DFT results

* monoclinic BaAl2As2 (P21/c, #14): r2SCAN+rVV10 Al–As nearest-neighbor distance 2.50 Å, Ba–As nearest-neighbor distance 3.25 Å
* tetragonal YAg4Al8 (I4/mmm, #139): r2SCAN shortest Al–Al distance 2.66 Å, Ag–Al nearest-neighbor distance 2.67 Å, Y–Al nearest-neighbor distance 3.22 Å
* monoclinic (ClO2)RhF5 (P21/c, #14): r2SCAN+rVV10 Cl–O nearest-neighbor distance 1.42 Å, Rh–F nearest-neighbor distance 1.85 Å
* triclinic CsHI3 (P-1, #2): r2SCAN+rVV10 H–I nearest-neighbor distance 1.75 Å, shortest I–I distance 2.83 Å, Cs–I nearest-neighbor distance 3.82 Å